| formula | space group | case | functional | result |
|---|---|---|---|---|
| tetragonal MgCu2SnSe4 | P-42m | I-for-Se substitution (I_Se), dopant: I, 6.25% | optPBE-vdW | DOS near EF (about ±0.4 eV) 0.142 states/eV per atom |
| rhombohedral Ru2PtNiAl4 (11-20) surface | R-3m | 4.2 Å thick film | PET-OMat-S (machine-learned potential) | γ_surf 1.82 J m-2 |
| monoclinic ordered Cs0.5Rb1.5CuAs | Pm | Sn-for-As substitution (Sn_As) (9-fold site), dopant: Sn, 25% | HSE06 hybrid DFT | cell parameter a 6.427 angstrom; lattice parameter b 6.545 angstrom; unit cell dimension c 6.993 angstrom; average nearest-neighbor distance at the 2-coordinate dopant site 2.570 angstrom; relative change in volume per atom 5.847 % |
| Sr2Au3Ga6 | P31m | neutral Au interstitial, 33-atom cell, from the pure elements | r2SCAN meta-GGA | E_f 0.53 eV |